LDA run on In3Ga3S2Te4 (Cm), sheet, 2 layers finished: electron affinity = 4.19 eV